DFT results

formula & space group & case & theory & remark & axial ⁹¹Zr hyperfine coupling b (A∥ = a + 2b) [MHz] \\
\hline
HfZrO4 (HZO) & Pc & O vacancy defect next to substitutional W on the Hf site, polar orthorhombic phase, Hf and Zr in alternate (001) planes, charge +1, spin 1/2, on the O site with 2 Hf and 2 Zr at a mean 2.19 Å, about C1 symmetry, nucleus: Zr with 7 O at 2.02 to 2.27 Å, 3.44 Å from the atom with the most spin & DD-PBE0 on HSE06 geometries & hardly checked against measurements for such a metal; the isotropic part lacks core polarization & -0.48 \\
monoclinic ZrO2 & P21/c & Se on O's site, charge -1, spin 1/2, on the O site with 3 Zr at a mean 2.09 Å, about C1 symmetry, nucleus: Zr with 7 O at 2.06 to 2.31 Å, 5.59 Å from the atom with the most spin & r2SCAN on HSE06 geometries & hardly checked against measurements for such a metal; the orbital term is left out, and may be large; the isotropic part lacks core polarization; in a test radical the isotropic part was over 25% off the all-electron value & 0.32 \\
quartz (silica) & P3_221 & substitutional Zr on the Si site next to substitutional S on the O site, charge +1, spin 1/2, about C1 symmetry, nucleus: Zr with 5 O at 1.90 to 2.57 Å and 1 S at 2.75 Å, part of the defect, 2.75 Å from the atom with the most spin & DD-PBE0 on HSE06 geometries & the isotropic part lacks core polarization & 0.38 \\
zircon-type ZrSiO4 & - & O vacancy defect next to substitutional La on the Zr site, charge 0, spin 1/2, about Cs symmetry, nucleus: Zr with 8 O at 2.10 to 2.28 Å, 3.64 Å from the atom with the most spin & HSE06 & this charge is never the stable one; the isotropic part lacks core polarization & -2.33 \\
wurtzite aluminum nitride & - & N self-interstitial next to substitutional Zr on the Al site, charge -1, spin 1/2, about C1 symmetry, nucleus: Zr with 5 N at 2.04 to 2.13 Å, part of the defect, 2.04 Å from the atom with the most spin & DD-PBE0 on HSE06 geometries & this charge is never the stable one; the isotropic part lacks core polarization & 1.41 \\
hexagonal lanthana & - & O vacancy defect next to substitutional Zr on the La site, charge -2, spin 3/2, on the O site with 4 La at a mean 2.39 Å, about C3v symmetry, nucleus: Zr with 3 O at 2.06 Å, part of the defect, 3.42 Å from the atom with the most spin & r2SCAN on HSE06 geometries & hardly checked against measurements for such a metal; the isotropic part lacks core polarization; in a test radical the isotropic part was over 25% off the all-electron value & -2.16 \\
polar orthorhombic hafnia & Pca2_1 & substitutional Zr on the Hf site next to substitutional F on the O site, charge 0, spin 1/2, on the O site with 3 Hf at a mean 2.10 Å, about C1 symmetry, nucleus: Zr with 6 O at 2.10 to 2.38 Å and 1 F at 2.21 Å, part of the defect and with the most spin & r2SCAN on HSE06 geometries & hardly checked against measurements for such a metal; the electron may be partly the host's own; the orbital term is left out, and may be large; the isotropic part lacks core polarization; in a test radical the isotropic part was over 25% off the all-electron value & -12.2 \\
cubic indium(III) oxide & - & substitutional Zr on the In site next to substitutional Mg on the In site, charge +1, spin 1/2, on the In site with 6 O at a mean 2.18 Å and the In site with 6 O at a mean 2.19 Å, about C1 symmetry, nucleus: Zr with 6 O at 2.05 to 2.20 Å, part of the defect, 4.98 Å from the atom with the most spin & PBEsol on HSE06 geometries & the isotropic part lacks core polarization & -0.09 \\
cubic yttria & - & substitutional Zr on the Y site next to substitutional Hf on the Y site, charge +1, spin 1/2, on the Y site with 6 O at a mean 2.28 Å and the Y site with 6 O at a mean 2.28 Å, about C1 symmetry, nucleus: Zr with 6 O at 2.11 to 2.26 Å, part of the defect and with the most spin & r2SCAN on HSE06 geometries & hardly checked against measurements for such a metal; the orbital term is left out, and may be large; the isotropic part lacks core polarization; in a test radical the isotropic part was over 25% off the all-electron value & -10.2 \\
corundum (aluminum oxide) & - & substitutional Zr on the Al site next to substitutional N on the O site, charge -1, spin 1/2, about C1 symmetry, nucleus: Zr with 1 N at 2.06 Å and 5 O at 2.07 to 2.22 Å, part of the defect and with the most spin & DD-PBE0 on HSE06 geometries & hardly checked against measurements for such a metal; the orbital term is left out, and may be large; the isotropic part lacks core polarization & 26.2 \\